## second TS in the aqueous W-O bond-breaking reaction between NH3 and the WO2(OH)-OWO2OH cluster model of WO3, 3 further explicit waters, etchant at 1 mol/L, a path on which the metal first binds the new group; at this point: W-O breaks
ωB97M-V/SMD//B3LYP-D4 results
q_IAO(central W): 2.09 e
IAO partial charge of the leaving oxygen atom: -0.80 e

## TS2 (aqueous W–O cleavage by H2PO4⁻, WO2(OH)-OWO2OH cluster model of WO3), 3 further explicit waters, etchant at 1 mol/L, a path on which the metal first binds the new group; at this point: W-O breaks
ωB97M-V/SMD//B3LYP-D4 results
q_IAO(central W): 2.08 e
IAO partial charge of the leaving oxygen atom: -0.81 e